Relaxed structures from a DFT study of these cases:
- an O vacancy with added F near the interface of Al2O3 on As-terminated In0.5Ga0.5As(001)
- an O vacancy near the interface of Al2O3 on As-terminated In0.5Ga0.5As(001)

They can include metastable forms and reference structures, such as a clean host or a free molecule. Learned potentials proposed many of the starting structures, and made any amorphous part.

A periodic cell (Al58As56FGa24H4In24O80, charge +1), relaxed in r2SCAN:
247
Lattice="11.849 0 0 0 11.7451 0 -0.5169 -0.4714 31.2563" pbc="T T T"
As 0.902 0.718 0.232
As 4.139 4.708 0.229
As 7.962 2.063 0.264
As 8.117 7.75 0.256
As 10.658 4.852 0.413
H 5.255 5.725 0.417
As 0.683 6.518 0.526
As 3.459 9.345 0.642
As 9.608 9.705 0.638
In 11.804 2.759 1.561
In 5.791 8.728 1.554
Ga 2.642 11.465 1.603
In 5.73 2.93 1.704
Ga 8.532 0.004 1.759
Ga 2.631 5.722 1.925
Ga 9.006 5.949 1.861
In 11.691 8.625 1.901
As 4.103 1.299 3.008
As 10.094 1.392 3.111
As 7.396 4.422 3.108
As 4.197 7.199 3.185
As 7.258 10.174 3.207
As 1.421 4.113 3.297
As 1.403 10.139 3.312
As 10.136 7.29 3.517
Ga 8.701 2.839 4.571
In 5.663 11.671 4.634
Ga 2.857 2.726 4.67
In 5.729 5.726 4.687
Ga 2.821 8.647 4.674
In 11.599 11.632 4.667
In 11.728 5.649 4.77
Ga 8.657 8.76 4.765
As 1.436 1.3 6.12
As 7.333 1.371 6.066
As 4.182 4.209 6.147
As 4.139 10.16 6.137
As 10.033 4.236 6.151
As 1.466 7.19 6.155
As 7.296 7.236 6.155
As 10.049 10.191 6.191
Ga 8.683 -0.074 7.582
In 5.78 2.785 7.628
In 11.69 2.784 7.58
Ga 2.813 5.708 7.579
Ga 8.686 5.763 7.584
In 5.732 8.713 7.633
In 11.681 8.67 7.594
Ga 2.776 11.596 7.61
As 10.074 1.342 9.049
As 1.432 4.273 9.04
As 4.146 7.183 9.048
As 4.158 1.319 9.076
As 7.343 4.305 9.078
As 10.057 7.217 9.058
As 1.422 10.137 9.079
As 7.351 10.196 9.065
In 11.669 -0.123 10.52
Ga 2.799 2.818 10.501
Ga 8.741 2.837 10.487
In 11.647 5.713 10.493
Ga 2.785 8.631 10.506
Ga 8.711 8.723 10.522
In 5.775 -0.111 10.567
In 5.722 5.752 10.553
As 4.199 10.071 11.942
As 1.402 1.397 11.958
As 7.388 1.423 11.986
As 10.102 4.229 12.003
As 4.144 4.254 12.033
As 1.381 7.173 11.956
As 7.333 7.242 11.978
As 10.094 10.173 12.015
Ga 2.811 -0.145 13.248
Ga 8.78 -0.002 13.435
Ga 2.697 5.699 13.433
Ga 8.701 5.732 13.357
In -0.15 2.813 13.55
In 5.828 2.864 13.518
In -0.179 8.64 13.454
In 5.78 8.68 13.536
As 4.166 1.253 14.736
As 1.462 10.221 14.739
As 4.03 7.167 14.865
As 9.989 7.156 14.86
As 7.445 10.292 14.854
As 7.381 4.435 15.001
As 10.141 1.37 15.095
As 1.386 4.294 15.088
Ga 2.882 8.876 16.243
In 5.657 -0.19 16.32
Ga 2.827 2.615 16.291
Ga 8.812 8.813 16.289
Ga 8.735 2.954 16.446
In 5.598 5.805 16.439
In 11.538 5.811 16.479
In -0.081 11.493 16.465
As 0.788 8.002 17.486
As 6.625 8.008 17.499
As 2.195 0.554 17.592
As 4.649 3.613 17.588
H 8.434 0.346 17.721
As 7.334 1.391 17.731
As 4.707 9.627 17.841
As 10.684 9.509 17.897
As 10.025 4.51 18.254
H 1.114 7.723 18.942
Al 3.106 4.179 19.192
Al 1.227 0.633 19.71
O 1.456 4.63 19.718
O 9.576 -0.224 19.761
Al -0.121 3.701 19.842
O 6.898 5.901 19.81
O -0.04 1.888 19.888
Al 6.931 7.851 19.894
Al 8.653 5.709 19.974
Al 7.459 1.747 20.155
F 2.963 2.63 20.232
O 6.929 9.619 20.194
O 4.48 0.365 20.328
O 8.776 7.49 20.39
Al 10.348 1.065 20.543
O 9.104 2.354 20.54
O 3.841 5.23 20.47
Al 8.308 10.675 20.526
Al 5.597 10.824 20.601
Al 4.53 1.977 20.738
O 6.102 2.799 20.706
O 7.097 0.181 20.931
Al 5.494 5.769 20.853
Al 2.147 5.824 21.023
O 5.468 7.529 21.08
O 0.955 11.424 21.095
O 2.64 7.506 21.405
O 11.201 3.787 21.59
O 8.764 4.97 21.616
O 0.404 6.345 21.572
Al 9.816 8.233 21.668
O -0.335 8.818 21.857
O 9.125 9.875 21.881
Al 9.32 3.329 22.039
Al 4.147 8.317 22.007
O 4.72 10.043 22.011
O 10.503 0.79 22.309
O 4.295 2.72 22.401
O 6.226 5.134 22.386
Al 1.085 7.816 22.375
Al 0.583 10.326 22.352
Al 6.143 3.335 22.465
O 2.017 4.775 22.501
Al 0.193 4.966 22.626
O 7.775 2.583 22.679
Al 7.903 5.899 22.928
Al 2.75 3.318 23.025
O 9.266 7.158 22.994
O 1.911 9.392 23.016
Al 9.706 10.831 23.242
Al 11.412 1.905 23.352
O 1.266 2.462 23.386
Al 4.776 10.986 23.576
O 5.869 0.779 23.72
O 10.094 3.047 23.695
O 4.101 7.72 23.714
O 11.385 10.704 23.804
O 8.45 0.019 24.013
Al 7.464 1.479 24.017
O 1.244 7.286 24.074
O 3.53 0.531 24.153
O 7.075 7.08 24.218
O 6.036 3.173 24.301
O -0.393 5.17 24.315
O 8.277 4.859 24.399
O 6.119 10.041 24.38
Al 4.651 1.912 24.536
O 9.041 9.436 24.535
Al 8.795 7.71 24.631
Al 2.572 8.57 24.555
O 3.28 3.31 24.73
Al 5.389 7.193 24.791
O 3.751 9.97 24.842
Al 9.94 4.341 24.93
O -0.059 1.373 25.013
Al 7.704 10.447 24.981
Al 6.657 4.609 25.134
Al 1.472 2.34 25.305
O 5.118 5.497 25.306
Al 0.806 6.107 25.322
Al -0.162 -0.322 25.392
Al 3.007 -0.316 25.696
O 7.883 1.67 25.808
Al 3.628 4.643 25.907
O 9.58 6.927 25.94
O 1.338 10.726 25.922
O 2.451 5.877 25.956
Al 5.309 9.848 26
O 2.46 1.28 26.329
O 4.958 1.936 26.322
O 0.952 3.646 26.298
O 5.319 8.094 26.32
O 2.227 8.421 26.314
O 10.292 0.017 26.475
O 9.846 3.461 26.459
Al 9.524 1.663 26.603
O 7.101 10.244 26.609
Al 6.569 2.305 26.822
O 6.801 4.069 26.777
O 0.282 6.713 26.9
O 4.401 11.094 26.894
Al 10.564 7.536 27.253
O 11.134 9.237 27.25
Al 1.127 9.537 27.339
O 3.514 3.838 27.507
Al 2.122 6.965 27.494
Al 3.491 2.017 27.601
Al 1.093 3.646 28.032
Al 10.618 10.807 27.992
Al 5.197 7.607 28.055
O 3.829 6.503 28.242
Al 9.687 3.692 28.322
O 8.434 8.436 28.331
Al 7.695 9.99 28.269
O 9.383 1.913 28.371
Al 6.752 4.839 28.372
O 6.584 6.575 28.429
O 0.46 11.114 28.365
O 6.91 2.001 28.477
O 1.852 2.116 28.656
O 11.342 4.085 28.721
O 1.667 5.293 28.723
O 1.762 8.431 28.66
O 9.049 11.091 28.732
Al 4.749 11.193 28.669
O 8.461 4.901 28.77
O 10.342 6.74 28.846
O 4.691 9.142 28.79
O 4.463 1.315 28.942
Al 3.616 4.887 29.025
O 6.547 11.138 29.028
Al 8.444 6.848 29.111
Al 8.006 0.775 29.242
O 5.432 4.083 29.247
O 2.964 11.022 29.187
Al 1.536 0.433 29.37
Al -0.106 5.714 29.399
Al 3.044 9.261 29.593
Al 5.674 2.342 29.749
H 9.533 9.43 30.47

A periodic cell (Al58As56FGa24H4In24O80, net moment 1 μB), relaxed in r2SCAN:
247
Lattice="11.849 0 0 0 11.7451 0 -0.5169 -0.4714 31.2563" pbc="T T T"
As 0.926 0.716 0.227
As 4.137 4.689 0.194
As 8.118 7.727 0.247
As 7.964 2.068 0.255
As 10.634 4.792 0.391
H 5.246 5.706 0.416
As 0.654 6.466 0.497
As 3.466 9.326 0.623
As 9.605 9.682 0.64
In 11.794 2.726 1.574
In 5.788 8.698 1.558
Ga 2.643 11.434 1.607
In 5.722 2.904 1.691
Ga 8.527 -0.02 1.753
Ga 8.999 5.906 1.849
Ga 2.617 5.679 1.902
In 11.685 8.574 1.891
As 4.104 1.265 3.014
As 10.087 1.35 3.123
As 7.385 4.385 3.115
As 4.183 7.154 3.179
As 7.257 10.14 3.212
As 1.418 4.08 3.302
As 1.393 10.094 3.308
As 10.128 7.244 3.514
Ga 8.687 2.794 4.584
In 5.656 11.625 4.647
Ga 2.848 2.681 4.681
In 5.71 5.68 4.698
Ga 2.807 8.597 4.679
In 11.587 11.575 4.681
In 11.717 5.606 4.782
Ga 8.649 8.708 4.775
As 1.428 1.244 6.134
As 7.326 1.317 6.086
As 4.13 10.103 6.146
As 4.173 4.153 6.17
As 10.026 4.183 6.165
As 1.458 7.139 6.173
As 7.287 7.181 6.17
As 10.041 10.13 6.212
In 11.677 2.723 7.603
Ga 2.795 5.647 7.608
Ga 8.674 5.7 7.609
In 11.669 8.604 7.629
Ga 2.764 11.529 7.632
Ga 8.67 11.607 7.61
In 5.767 2.718 7.659
In 5.716 8.651 7.656
As 4.151 1.236 9.107
As 10.066 1.274 9.074
As 1.415 4.205 9.072
As 7.335 4.236 9.106
As 4.135 7.116 9.075
As 10.048 7.142 9.094
As 1.416 10.066 9.112
As 7.335 10.128 9.092
Ga 2.784 2.734 10.533
Ga 8.729 2.759 10.528
In 11.627 5.632 10.552
In 5.704 5.674 10.588
Ga 2.772 8.548 10.556
Ga 8.691 8.647 10.558
In 5.755 11.543 10.624
In 11.658 11.552 10.557
As 1.395 1.315 11.998
As 7.37 1.347 12.024
As 1.379 7.078 12.013
As 7.31 7.161 12.015
As 4.185 9.971 12.009
As 10.075 10.099 12.038
As 10.083 4.137 12.063
As 4.131 4.164 12.059
Ga 2.793 11.512 13.314
Ga 8.663 5.646 13.411
Ga 8.761 -0.084 13.479
Ga 2.689 5.579 13.502
In -0.196 8.567 13.482
In -0.148 2.721 13.618
In 5.8 2.777 13.57
In 5.746 8.547 13.621
As 4.149 1.175 14.797
As 1.424 10.14 14.789
As 9.979 7.066 14.87
As 7.418 10.2 14.878
As 4.028 6.987 14.97
As 10.128 1.276 15.141
As 7.333 4.343 15.076
As 1.408 4.16 15.183
Ga 8.776 8.702 16.3
Ga 2.846 8.756 16.265
Ga 2.754 2.359 16.443
In 5.645 11.468 16.368
Ga 8.729 2.873 16.491
In 11.539 5.727 16.496
In 5.556 5.603 16.649
In -0.125 11.389 16.565
As 0.756 7.91 17.524
As 6.562 7.934 17.503
H 8.445 0.27 17.739
As 2.108 0.376 17.735
As 7.34 1.303 17.768
As 4.623 9.548 17.837
As 4.479 3.312 17.919
As 10.609 9.388 17.91
As 10.01 4.495 18.273
Al 3.02 4.977 18.75
H 1.055 7.65 18.984
O 9.636 -0.211 19.734
O 1.485 4.693 19.734
O 6.903 5.976 19.822
O 0 1.958 19.891
Al -0.067 3.756 19.851
Al 6.935 7.94 19.896
Al 1.467 0.907 19.959
Al 8.651 5.769 19.965
O 6.928 9.728 20.132
O 4.647 0.557 20.212
Al 7.486 1.792 20.188
Al 4.493 2.253 20.361
O 3.858 5.395 20.391
O 8.78 7.555 20.389
Al 10.411 1.09 20.495
O 9.152 2.374 20.52
Al 8.347 10.727 20.503
F 2.576 2.181 20.636
O 6.192 2.927 20.613
Al 5.655 10.986 20.632
Al 5.498 5.863 20.862
O 7.189 0.24 21.015
Al 2.183 5.865 21.043
O 5.506 7.63 21.107
O 1.019 -0.187 21.207
O 2.648 7.573 21.425
O 11.218 3.837 21.594
O 8.787 5.021 21.597
O 0.419 6.4 21.59
Al 9.838 8.289 21.662
O -0.314 8.886 21.849
O 9.132 9.921 21.873
Al 9.336 3.371 22.003
Al 4.154 8.41 21.989
O 4.714 10.159 21.977
O 4.338 2.894 22.191
O 10.502 0.81 22.286
Al 6.126 3.388 22.373
O 6.246 5.207 22.384
Al 1.094 7.871 22.377
Al 0.607 10.392 22.366
O 2.04 4.816 22.507
O 7.775 2.642 22.636
Al 0.221 5.008 22.621
Al 2.772 3.297 22.873
Al 7.922 5.947 22.905
O 9.283 7.209 22.985
O 1.922 9.445 23.031
Al 9.723 10.927 23.196
Al 11.425 1.938 23.311
O 1.271 2.501 23.344
Al 4.778 11.058 23.556
O 5.87 0.828 23.717
O 10.093 3.065 23.671
O 4.12 7.8 23.701
O 11.384 10.748 23.808
O 8.456 0.081 23.998
Al 7.466 1.544 23.975
O 3.531 0.599 24.127
O 1.249 7.338 24.083
O 6.033 3.215 24.249
O 7.093 7.124 24.218
O -0.386 5.205 24.308
O 8.294 4.901 24.376
O 6.121 10.092 24.352
Al 4.666 1.964 24.528
Al 2.587 8.62 24.544
O 9.045 9.487 24.527
O 3.297 3.333 24.637
Al 8.807 7.765 24.617
Al 5.402 7.243 24.766
O 3.758 10.038 24.828
Al 9.948 4.363 24.892
Al 7.709 10.499 24.946
O -0.042 1.428 24.988
Al 6.655 4.654 25.072
Al 1.504 2.4 25.235
O 5.116 5.544 25.266
Al 0.819 6.135 25.311
Al -0.149 -0.262 25.375
Al 3.011 -0.255 25.672
O 7.893 1.728 25.782
Al 3.625 4.67 25.829
O 2.473 5.929 25.936
O 9.59 6.995 25.937
O 1.346 10.784 25.92
Al 5.314 9.904 25.972
O 2.471 1.343 26.3
O 4.973 1.988 26.308
O 0.993 3.703 26.253
O 5.325 8.148 26.299
O 2.248 8.48 26.307
O 9.865 3.504 26.435
O 10.312 0.072 26.468
Al 9.534 1.711 26.572
O 7.106 10.302 26.583
O 6.805 4.126 26.729
Al 6.585 2.363 26.796
O 0.306 6.748 26.9
O 4.403 11.147 26.88
Al 10.59 7.583 27.234
O 11.151 9.284 27.251
Al 1.143 9.59 27.328
O 3.527 3.887 27.457
Al 2.153 7.019 27.466
Al 3.505 2.068 27.569
Al 1.112 3.687 27.99
Al 5.213 7.66 28.03
Al 10.633 10.859 27.979
O 3.845 6.56 28.233
Al 7.7 10.049 28.242
O 9.389 1.96 28.346
Al 9.7 3.739 28.292
Al 6.761 4.885 28.325
O 8.419 8.493 28.347
O 6.597 6.621 28.398
O 0.475 11.164 28.362
O 6.92 2.069 28.459
O 1.863 2.161 28.636
O 1.779 8.479 28.648
Al 4.759 11.246 28.648
O 11.359 4.136 28.679
O 8.47 4.947 28.734
O 1.693 5.328 28.699
O 9.059 11.139 28.717
O 10.351 6.789 28.828
O 4.711 9.192 28.779
O 4.47 1.368 28.92
Al 3.631 4.929 28.98
O 6.557 11.203 29
Al 8.446 6.889 29.081
Al 8.015 0.83 29.214
O 5.439 4.14 29.214
O 2.984 11.067 29.194
Al -0.076 5.765 29.342
Al 1.555 0.479 29.36
Al 3.066 9.3 29.582
Al 5.676 2.397 29.727
H 9.519 9.422 30.469

A periodic cell (Al58As56FGa24H4In24O80, net moment 1 μB), relaxed in r2SCAN:
247
Lattice="11.849 0 0 0 11.7451 0 -0.5169 -0.4714 31.2563" pbc="T T T"
As 0.927 0.736 0.248
As 7.963 2.085 0.2
As 4.161 4.746 0.235
As 8.129 7.751 0.275
H 5.268 5.777 0.394
As 10.696 4.91 0.451
As 0.718 6.573 0.544
As 3.495 9.38 0.645
As 9.621 9.712 0.638
In -0.012 2.792 1.561
In 5.824 8.752 1.558
Ga 2.681 11.499 1.608
Ga 8.548 0.039 1.719
In 5.764 2.978 1.67
Ga 2.666 5.759 1.931
Ga 9.031 5.981 1.896
In 11.711 8.667 1.919
As 4.151 1.339 3.008
As 10.113 1.418 3.1
As 7.426 4.441 3.122
As 4.23 7.233 3.201
As 7.293 10.208 3.206
As 1.458 4.142 3.304
As 1.44 10.173 3.324
As 10.17 7.326 3.544
In 5.701 -0.044 4.635
Ga 8.732 2.858 4.579
Ga 2.897 2.755 4.673
In 5.765 5.755 4.697
Ga 2.854 8.677 4.688
In 11.627 11.669 4.666
In 11.765 5.675 4.781
Ga 8.688 8.798 4.778
As 1.472 1.329 6.13
As 7.368 1.392 6.085
As 4.181 10.188 6.148
As 4.22 4.234 6.162
As 10.069 4.257 6.161
As 1.505 7.214 6.173
As 7.334 7.263 6.171
As 10.089 10.223 6.206
Ga 8.723 -0.05 7.602
In -0.12 2.813 7.598
In 5.816 2.809 7.646
Ga 2.853 5.731 7.598
Ga 8.728 5.787 7.599
In 11.719 8.695 7.61
Ga 2.814 11.62 7.621
In 5.77 8.739 7.651
As 4.196 1.336 9.097
As 10.117 1.364 9.069
As 1.473 4.298 9.064
As 7.386 4.325 9.096
As 4.188 7.205 9.07
As 10.103 7.236 9.08
As 1.465 10.158 9.097
As 7.396 10.214 9.088
In -0.136 -0.101 10.544
Ga 2.83 2.828 10.525
Ga 8.783 2.857 10.511
In -0.149 5.743 10.527
Ga 2.827 8.651 10.532
In 5.823 -0.088 10.591
In 5.767 5.773 10.575
Ga 8.759 8.741 10.55
As 1.433 1.415 11.998
As 7.437 1.442 12.017
As 10.164 4.233 12.023
As 4.187 4.261 12.04
As 1.424 7.21 12.002
As 7.384 7.253 12.004
As 4.242 10.095 11.964
As 10.144 10.196 12.042
Ga 2.854 -0.127 13.283
Ga 2.737 5.691 13.446
Ga 8.772 5.74 13.374
Ga 8.839 0.022 13.476
In 5.85 2.868 13.545
In -0.122 8.696 13.515
In -0.132 2.807 13.619
In 5.833 8.707 13.554
As 4.202 1.261 14.779
As 1.511 10.286 14.816
As 4.085 7.158 14.851
As 10.045 7.173 14.878
As 7.501 10.315 14.877
As 7.48 4.386 14.999
As 1.432 4.295 15.119
As 10.184 1.349 15.197
Ga 2.946 8.867 16.225
Ga 2.814 2.566 16.34
Ga 8.894 8.848 16.31
In 5.727 -0.162 16.358
In 5.789 5.877 16.355
In -0.273 5.81 16.508
In 0.026 -0.202 16.639
Ga 8.762 2.92 16.559
As 4.619 3.761 17.512
As 0.858 7.991 17.485
As 6.699 8.052 17.489
As 2.236 0.681 17.845
As 4.734 9.615 17.799
As 7.268 1.458 17.898
As 10.754 9.491 17.945
H 8.281 0.336 18.036
As 10.045 4.523 18.27
H 1.208 7.713 18.934
Al 3.161 4.01 19.32
Al 4.927 2.063 19.449
O 9.606 -0.284 19.767
O 1.505 4.499 19.782
O 6.87 5.943 19.796
O -0.037 1.893 19.922
Al -0.118 3.674 19.877
Al 6.911 7.883 19.899
O 4.705 0.443 19.954
Al 8.623 5.734 19.954
Al 1.469 0.93 20.132
O 6.911 9.659 20.169
O 8.76 7.508 20.386
Al 10.417 0.99 20.548
O 9.202 2.33 20.519
O 3.854 5.201 20.506
Al 8.317 10.667 20.545
Al 7.499 1.821 20.604
O 6.064 2.896 20.599
Al 5.628 10.909 20.62
Al 5.483 5.786 20.866
O 7.144 0.156 21.068
Al 2.179 5.735 21.087
O 5.458 7.559 21.084
O 0.875 11.415 21.143
F 2.254 2.051 21.306
O 2.647 7.457 21.425
O 11.158 3.815 21.6
O 8.726 4.978 21.58
O 0.439 6.296 21.585
Al 9.801 8.223 21.682
O -0.35 8.777 21.895
O 9.117 9.854 21.894
Al 9.347 3.363 21.981
Al 4.123 8.35 21.997
O 4.661 10.121 21.965
O 10.427 0.758 22.345
O 7.677 2.489 22.441
Al 5.974 3.32 22.385
O 6.209 5.132 22.383
Al 1.086 7.775 22.379
Al 0.554 10.302 22.386
O 1.974 4.605 22.508
Al 0.205 4.923 22.643
O 4.335 2.754 22.684
Al 2.611 3.002 22.858
Al 7.866 5.901 22.905
O 9.23 7.152 22.993
O 1.892 9.359 23.017
Al 9.667 10.838 23.251
Al 11.232 1.844 23.492
O 1.073 2.342 23.567
Al 4.743 11.005 23.58
O 9.951 3.053 23.676
O 4.086 7.739 23.702
O 5.843 0.739 23.756
O 11.361 10.736 23.833
O 8.393 0.029 23.982
Al 7.413 1.526 23.979
O 3.469 0.53 24.131
O 1.242 7.239 24.084
O 7.04 7.079 24.216
O 6.206 3.106 24.291
O 11.436 5.14 24.313
Al 4.597 1.962 24.404
O 8.26 4.892 24.366
O 6.075 10.005 24.362
O 8.993 9.442 24.532
Al 8.753 7.714 24.628
Al 2.551 8.549 24.558
O 3.088 3.26 24.747
Al 5.352 7.165 24.775
O 3.706 9.971 24.837
Al 9.894 4.378 24.912
Al 7.651 10.469 24.966
Al 6.651 4.607 25.091
O 11.417 1.44 25.247
O 5.078 5.444 25.232
Al 0.808 6.041 25.335
Al 1.438 2.419 25.36
Al -0.252 -0.341 25.453
Al 2.959 -0.301 25.67
O 7.947 1.679 25.759
Al 3.578 4.592 25.84
O 9.558 6.927 25.931
O 1.282 10.738 25.927
O 2.459 5.88 25.973
Al 5.263 9.83 25.983
O 4.927 1.978 26.245
O 2.372 1.268 26.346
O 5.273 8.064 26.309
O 2.192 8.427 26.317
O 9.821 3.516 26.431
O 0.874 3.7 26.354
O 10.168 -0.164 26.5
Al 9.667 1.638 26.462
O 7.052 10.232 26.599
Al 6.581 2.307 26.711
O 6.792 4.086 26.741
O 0.279 6.672 26.904
O 4.362 11.1 26.868
Al 10.571 7.488 27.242
O 11.13 9.178 27.303
Al 1.105 9.535 27.349
Al 3.488 2.024 27.541
O 3.488 3.84 27.485
Al 2.111 6.965 27.492
Al 5.179 7.592 28.047
Al 10.568 10.737 28.027
Al 1.052 3.641 28.081
Al 9.661 3.673 28.247
O 9.424 1.877 28.269
Al 6.735 4.811 28.346
O 3.803 6.505 28.266
Al 7.643 9.997 28.269
O 6.917 2.005 28.385
O 6.56 6.549 28.432
O 8.358 8.436 28.365
O 0.413 11.104 28.38
Al 4.724 11.205 28.631
O 1.83 2.117 28.667
O 1.757 8.43 28.667
O 11.293 4.067 28.758
O 8.439 4.868 28.773
O 1.641 5.267 28.766
O 10.306 6.723 28.843
O 4.681 9.139 28.77
O 9.017 11.055 28.793
O 4.448 1.318 28.89
Al 3.591 4.873 29.003
O 6.509 11.164 29.003
Al 8.041 0.808 29.148
Al 8.407 6.832 29.099
O 5.414 4.058 29.225
O 2.943 11.022 29.173
Al 1.516 0.434 29.35
Al -0.154 5.692 29.43
Al 3.045 9.263 29.582
Al 5.691 2.315 29.664
H 9.554 9.405 30.47

A periodic cell (Al58As56FGa24H4In24O80, charge +1), relaxed in r2SCAN:
247
Lattice="11.849 0 0 0 11.7451 0 -0.5169 -0.4714 31.2563" pbc="T T T"
As 0.913 0.706 0.227
As 4.13 4.697 0.222
As 7.95 2.068 0.258
As 8.109 7.732 0.255
As 10.621 4.798 0.414
H 5.242 5.71 0.448
As 0.641 6.47 0.528
As 3.459 9.321 0.627
As 9.596 9.686 0.644
In 11.788 2.722 1.57
In 5.781 8.699 1.556
Ga 2.632 11.429 1.605
In 5.713 2.899 1.692
Ga 8.515 -0.019 1.752
Ga 2.606 5.684 1.918
Ga 8.985 5.909 1.862
In 11.671 8.583 1.902
As 4.093 1.262 3.01
As 10.077 1.351 3.119
As 7.373 4.382 3.117
As 4.177 7.16 3.184
As 7.249 10.138 3.211
As 1.408 4.072 3.302
As 1.388 10.095 3.31
As 10.116 7.248 3.52
Ga 8.679 2.793 4.575
In 5.647 11.624 4.635
Ga 2.84 2.676 4.672
In 5.701 5.679 4.691
Ga 2.801 8.597 4.675
In 11.578 11.577 4.669
In 11.707 5.603 4.769
Ga 8.638 8.71 4.771
As 1.421 1.24 6.126
As 7.319 1.312 6.075
As 4.127 10.103 6.138
As 4.165 4.151 6.159
As 10.019 4.182 6.155
As 1.451 7.133 6.162
As 7.28 7.178 6.164
As 10.036 10.131 6.203
In 5.76 2.715 7.636
In 11.672 2.724 7.581
Ga 2.79 5.643 7.587
Ga 8.671 5.7 7.591
In 5.712 8.65 7.637
In 11.663 8.601 7.605
Ga 2.759 11.526 7.614
Ga 8.665 11.606 7.591
As 4.144 1.237 9.09
As 10.063 1.273 9.054
As 1.413 4.202 9.055
As 7.333 4.228 9.083
As 4.131 7.112 9.055
As 10.046 7.142 9.078
As 1.414 10.058 9.091
As 7.336 10.122 9.077
Ga 2.775 2.729 10.505
Ga 8.726 2.757 10.494
In 11.63 5.634 10.522
In 5.706 5.671 10.549
Ga 2.769 8.542 10.524
Ga 8.695 8.646 10.534
In 11.658 11.548 10.519
In 5.756 11.546 10.586
As 1.382 1.313 11.976
As 7.376 1.34 11.998
As 10.085 4.132 12.029
As 4.132 4.162 12.025
As 1.377 7.08 11.993
As 7.315 7.148 11.986
As 4.181 9.977 11.97
As 10.087 10.099 12.016
Ga 2.785 11.509 13.266
Ga 8.774 -0.083 13.441
Ga 8.68 5.642 13.37
In 5.794 2.767 13.516
Ga 2.687 5.566 13.452
In -0.189 8.571 13.46
In -0.175 2.71 13.586
In 5.75 8.556 13.553
As 4.158 1.153 14.751
As 9.99 7.056 14.847
As 1.427 10.156 14.771
As 7.46 10.166 14.826
As 4.016 7.01 14.904
As 7.373 4.298 15.027
As 1.391 4.155 15.131
As 10.128 1.258 15.153
Ga 2.872 8.782 16.211
Ga 2.708 2.343 16.332
Ga 8.821 8.703 16.278
In 5.687 11.428 16.27
Ga 8.772 2.879 16.5
In 5.691 5.735 16.468
In 11.549 5.726 16.468
In -0.101 11.394 16.569
As 0.777 7.913 17.484
As 6.62 7.965 17.494
As 2.131 0.42 17.736
As 7.277 1.364 17.748
As 4.406 3.565 17.659
As 4.658 9.542 17.786
As 10.647 9.379 17.913
H 8.251 0.297 18.178
As 10.005 4.515 18.27
H 1.099 7.615 18.936
Al 5.379 1.944 19.23
Al 3.07 3.955 19.521
O 9.666 -0.214 19.763
O 1.464 4.652 19.795
O 6.881 5.965 19.83
O 4.79 0.465 19.862
O 0.049 1.986 19.934
Al -0.13 3.771 19.881
Al 6.929 7.919 19.897
Al 1.543 0.971 19.976
Al 8.634 5.766 19.967
O 6.956 9.706 20.125
O 8.779 7.543 20.394
Al 10.495 1.056 20.532
F 2.652 2.426 20.475
Al 8.381 10.695 20.519
O 9.27 2.381 20.567
O 6.156 2.862 20.603
O 3.856 5.205 20.555
Al 5.679 10.945 20.606
Al 7.608 1.844 20.782
Al 5.489 5.841 20.893
Al 2.162 5.898 21.037
O 7.208 0.176 21.083
O 5.467 7.613 21.084
O 1.101 -0.127 21.228
O 2.657 7.581 21.379
O 11.208 3.912 21.62
O 8.765 5.017 21.6
O 0.415 6.43 21.581
Al 9.861 8.278 21.663
O -0.294 8.921 21.834
O 9.152 9.902 21.889
Al 9.429 3.432 22.028
Al 4.14 8.432 21.992
O 4.705 10.191 21.953
O 10.558 0.787 22.312
Al 6.011 3.366 22.387
O 6.243 5.169 22.389
Al 1.105 7.902 22.368
Al 0.633 10.433 22.375
O 7.749 2.548 22.5
O 2.037 4.872 22.532
O 4.339 2.846 22.646
Al 0.234 5.057 22.656
Al 7.924 5.944 22.923
Al 2.75 3.384 23.032
O 9.293 7.209 22.99
O 1.954 9.451 23.006
Al 9.722 10.878 23.254
Al 11.429 1.92 23.373
O 1.236 2.565 23.381
Al 4.776 11.071 23.572
O 5.877 0.816 23.71
O 10.072 3.051 23.694
O 4.118 7.795 23.689
O 11.404 10.733 23.832
O 8.457 0.105 23.99
Al 7.44 1.577 24.024
O 1.244 7.356 24.074
O 3.521 0.59 24.15
O 7.09 7.113 24.206
O 6.219 3.165 24.285
O -0.386 5.217 24.332
O 6.119 10.084 24.346
Al 4.637 2.013 24.417
O 8.323 4.902 24.379
O 9.033 9.507 24.52
Al 8.805 7.777 24.621
Al 2.587 8.632 24.56
O 3.182 3.373 24.791
Al 5.394 7.225 24.763
O 3.762 10.03 24.834
Al 9.965 4.362 24.936
Al 7.694 10.53 24.948
O -0.025 1.415 25.023
Al 6.694 4.654 25.108
Al 1.495 2.423 25.315
O 5.123 5.512 25.254
Al 0.81 6.176 25.333
Al -0.138 -0.274 25.41
Al 3.022 -0.247 25.691
O 7.892 1.694 25.823
Al 3.626 4.694 25.912
O 9.581 7.013 25.943
O 1.362 10.765 25.924
O 2.454 5.935 25.964
Al 5.315 9.89 25.974
O 4.943 2.029 26.254
O 0.916 3.692 26.331
O 5.322 8.128 26.295
O 2.247 8.468 26.318
O 2.445 1.323 26.351
O 10.311 0.071 26.486
O 9.846 3.496 26.467
Al 9.522 1.701 26.619
O 7.107 10.285 26.581
Al 6.554 2.36 26.789
O 6.811 4.128 26.76
O 0.285 6.774 26.912
O 4.421 11.146 26.879
Al 10.564 7.602 27.261
O 11.149 9.295 27.262
Al 1.145 9.588 27.34
O 3.518 3.897 27.517
Al 2.135 7.017 27.5
Al 3.505 2.077 27.572
Al 5.207 7.652 28.035
Al 10.637 10.864 28.003
Al 1.092 3.688 28.054
O 3.841 6.551 28.245
Al 7.706 10.039 28.242
Al 9.692 3.733 28.336
O 8.438 8.483 28.334
O 9.387 1.954 28.388
Al 6.76 4.884 28.358
O 6.595 6.621 28.409
O 0.484 11.169 28.365
O 6.91 2.057 28.451
Al 4.762 11.245 28.647
O 1.866 2.171 28.68
O 11.343 4.138 28.74
O 1.672 5.349 28.73
O 1.777 8.484 28.662
O 9.056 11.135 28.726
O 8.467 4.949 28.765
O 4.709 9.188 28.774
O 4.476 1.367 28.908
O 10.345 6.794 28.851
Al 3.624 4.935 29.03
O 6.559 11.19 29.001
Al 8.444 6.889 29.1
Al 8 0.82 29.222
O 5.444 4.138 29.249
O 2.992 11.068 29.201
Al 1.563 0.483 29.371
Al -0.093 5.773 29.382
Al 3.07 9.303 29.59
Al 5.679 2.391 29.728
H 9.516 9.419 30.474
